{"formula": "GdBiSO2", "sg": "Cm", "xc": "rMS-RPBEl", "largest local spin magnetic moment μ_spin [μ_B]": 6.807}
{"formula": "Ir4YBiO12", "sg": "C2/m", "xc": "HISS", "largest local spin magnetic moment μ_spin [μ_B]": 0.794}
{"formula": "BaCa3Sr2Fe2O12", "sg": "P-4", "xc": "MS-PBEl", "largest local spin magnetic moment μ_spin [μ_B]": 2.330}
{"formula": "davemaoite (CaSiO3)", "sg": "Pm-3m", "case": "Mo_{Si}, 1 in 8", "xc": "r2SCAN+rVV10", "remark": "doubtful: differences from other cells or methods may come from unequal k-meshes, smearings or other settings", "largest local spin magnetic moment μ_spin [μ_B]": 1.162}
{"formula": "AuCoS2", "sg": "R-3m", "case": "(10-10) facet, 4.8 Å film", "xc": "DFT-r2SCAN", "largest local spin magnetic moment μ_spin [μ_B]": 1.714}
{"formula": "Cr6Rh5Pt", "sg": "Immm", "case": "(0 0 1) facet, 5.6 Å film", "xc": "DFT-PBEsol", "remark": "doubtful: the cells may be in different spin or electronic states, so their differences needn't come from the stated change", "largest local spin magnetic moment μ_spin [μ_B]": 2.574}
{"formula": "MnGa2O4", "sg": "C2/m", "case": "(1 1 0) facet, 14.3 Å film", "xc": "r2SCAN+rVV10", "remark": "not the ground state", "largest local spin magnetic moment μ_spin [μ_B]": 4.361}
{"formula": "Magnéli phase Ti6O11", "sg": "P-1", "xc": "DFT-HSE06", "largest local spin magnetic moment μ_spin [μ_B]": 0.594}